Computed values

crystal; system; method; remark; log10 of the rate constant from the adsorbed state in s⁻¹ at 250 °C
bare a-HfO2; "reaction [C6H5N]H* + Hf(NMe2)4 → [C6H5N]Hf(NMe2)3* + HNMe2 (Hf(NMe2)4 = tetrakis(dimethylamido)hafnium) at a full inhibitor layer of aniline (bound by aniline → C6H6N* + H*; 1.7 per nm²), less one molecule per cell,, 1.19 nm² cell, gas at 10 Pa"; transition-state theory on HSE06-D3(BJ)//r2SCAN+rVV10; "not checked against measurements; one patch of a glass that a learned potential made; the reference layer relaxed to a lower form; with estimated vibrations"; -0.1
pristine W(110); "reaction Ta(NMe2)5 → Ta(NMe2)4* + NMe2* (Ta(NMe2)5 = pentakis(dimethylamido)tantalum) at a full inhibitor layer of aniline (bound by aniline → C6H6N* + ½ H2; 2.7 per nm²), less one molecule per cell,, 1.48 nm² cell, gas at 10 Pa"; transition-state theory on rev-vdW-DF2//r2SCAN+rVV10; "not checked against measurements; with estimated vibrations"; -7.8